Simulation summary

Q: What does r2SCAN+rVV10 give for amorphous HfO$_{2}$, initial OH coverage 6.7 nm⁻², adsorbed HCl amount 3.3 nm⁻² (1.20 nm^2 surface supercell) (remark: a rebuilt layer, which a real surface needn't reach; from a provisional projection; one patch of a glass that a learned potential made)?
A: The mean ICOHP of the intact back bonds to Hf before the modification (lifted surface O bonded to 1 H of the added atoms) is -4.53 eV and the mean ICOHP of the intact back bonds to Hf after the modification (lifted surface O bonded to 1 H of the added atoms) is -3.25 eV.